crystal & symmetry & system & experimental value & method & remark & result \\
\hline
tetragonal cesium hydrogen difluoride & - & - & - & DFT-LDA & - & hole effective mass m$_{h}$* harmonically averaged over directions 2.513 m_0 \\
NaTlO2 & R-3m & at 4.5 GPa & - & DFT-LDA & - & hole effective mass m$_{h}$* harmonically averaged over directions 1.043 m_0 \\
CdSnO$_{3}$ (cadmium metastannate) & R$\bar{3}$ & same cell size and shape as CdTiO$_{3}$ & - & GGA-PBEsol & doubtful & hole effective mass m$_{h}$* harmonically averaged over directions 2.086 m_0 \\
2H-silicon carbide & - & applied [0001]–[11$\bar{2}$0] shear of +2.25% & unstrained SiC (6H, P63mc): hole mass 1 m_e (single overall value) & GGA-PBE & - & hole effective mass m$_{h}$* harmonically averaged over directions 0.683 m_0; E(ε) − E(0) 2.512 meV/atom; shearing stress 3.405 GPa \\
Li2O & Fm-3m & - & - & GGA-PBE & - & hole effective mass m$_{h}$* harmonically averaged over directions 1.339 m_0 \\
B1 strontium selenide & - & - & - & WC & - & hole effective mass m$_{h}$* harmonically averaged over directions 0.406 m_0 \\
cubic diamond (carbon) & - & - & hole mass 1.1 m_e (diamond, 300 K) & PBE+D4 & - & hole effective mass m$_{h}$* harmonically averaged over directions 0.344 m_0 \\
AlBNAs & R3m & - & - & DFT-LDA & doubtful: the gap is so narrow that the bands may be inverted & hole effective mass m$_{h}$* harmonically averaged over directions 0.313 m_0 \\
Ba$_{2}$ZnN$_{2}$ & I4/mmm & - & - & TPSS & - & hole effective mass m$_{h}$* harmonically averaged over directions 0.692 m_0 \\
CsICl$_{2}$ (caesium dichloroiodide) & R$\bar{3}$m & - & - & r²SCAN & - & hole effective mass m$_{h}$* harmonically averaged over directions 1.475 m_0 \\
BeZnSe$_{2}$ & R3m & +1.5% biaxial strain parallel to (0001) & - & GGA-PBEsol & - & hole effective mass m$_{h}$* harmonically averaged over directions 0.331 m_0; E(ε) − E(0) 3.721 meV/atom; mean in-plane stress (negative in compression) 2.081 GPa \\
zincblende gallium(III) phosphide & F$\bar{4}$3m & +0.8% biaxial strain parallel to (001) & unstrained GaP (zincblende, F-43m): hole mass 0.5 m_e (300 K) & GGA-PBEsol & - & hole effective mass m$_{h}$* harmonically averaged over directions 0.201 m_0; E(ε) − E(0) 1.002 meV/atom; mean in-plane stress (negative in compression) 1.103 GPa \\